Si0.5Ge0.5(100)-(2×1), with one H on each dimer atom, etch step F2(g) → F (on a further Si and a further Ge) + F (on its neighbour Si), with the surface's Si-Ge parted (the first reaction of F2 near the Ge-Si dimer bond of (*Ge)2(*SiH)GeH), 1.22 nm² cell / RPBE//r²SCAN+rVV10 (remark: not checked against measurements; one random arrangement of the alloy) / energy change from the separated reactants to the product: -5.14 eV
hydrogenated amorphous silicon nitride (SiN:H) with 20% H (modelled as Si44N62H26), reaction Si-N + H2 → Si-H + H-N of one molecule with one Si-N bond, at one 1.71 Å bond picked as typical, with the attacked Si bonded to 4 N, and the leaving N to 3 Si at angles of 111° and 131° to the bond / rev-vdW-DF2 on r²SCAN+rVV10 geometries (remark: the same calculation in r2SCAN+rVV10 missed its lab check on reaction energies; the glass is a bond-switching model; the attacked bond doesn't fully break) / reaction energy ΔE referenced to the isolated molecule and the bare glass, negative if favorable: 1.73 eV
the reaction Mo(NH)Br4* → MoBr4* + NH* on Mo/N-terminated β-Mo2N(001) / r²SCAN+rVV10//rev-vdW-DF2 (remark: this method puts whole depositions too far uphill; may include the slab's own magnetism) / reaction energy relative to isolated adsorbed species, without coadsorbate interactions: -0.96 eV
the reaction SiHN(CH3)2* → N(CH3)2* + SiH* on Si-terminated PtSi(011) (axes b < a < c) / r²SCAN+rVV10//rev-vdW-DF2 (remark: not checked against measurements) / reaction energy relative to isolated adsorbed species, without coadsorbate interactions: 0.18 eV
dried amorphous SiO2, with strained, exposed Si and 1.4 free OH per nm², reaction O-H* + Ge2H6 → O-GeH3* + GeH4, 1.45 nm² cell / r²SCAN+rVV10 (remark: not checked against measurements; one patch of a glass that a learned potential made; the slab has a lower form) / reaction energy from the separated reactants to the adsorbed products: -0.33 eV / net reaction energy with reactants and products at infinite separation: -0.05 eV / gaseous product desorption energy: 0.28 eV
fluorinated (-111) facet of m-HfO2 carrying 18.3 F per square nanometre, ligand transfer F* + BCl3 → Cl* + BFCl2, which hands Cl to a top Hf atom (originally bonded to 5 F and 3 O), 1.31 nm^2 surface supercell / r²SCAN+rVV10 (remark: not checked against measurements; a surface atom is also pulled from its site; the product has a lower form; the starting site has a lower form; the surface is metastable, as it has a lower form) / reaction energy ΔE = E(separated products) − E(separated reactants): 0.56 eV / energy change on desorption of the gaseous product: 0.65 eV
N–O bond scission of NO* to N* + O* over Ni(111) / r²SCAN+rVV10//rev-vdW-DF2 (remark: not checked against measurements) / reaction energy relative to isolated adsorbed species, without coadsorbate interactions: -1.31 eV
bare TiN(100), reaction RuCp2 → C10H9Ru* + H* (by C-H scission, with the H going to the surface's N; RuCp2 = bis(cyclopentadienyl)ruthenium) at a full inhibitor layer of butanal (bound by butanal → C4H7O* + ½ H2; 5.6 per nm²), 1.78 nm² cell / optB88-vdW//r²SCAN+rVV10 (remark: not checked against measurements; a spectator ligand has slipped on or left its metal; the inhibitors move aside, over an unknown barrier) / reaction energy from the separated reactants to the adsorbed products: 2.73 eV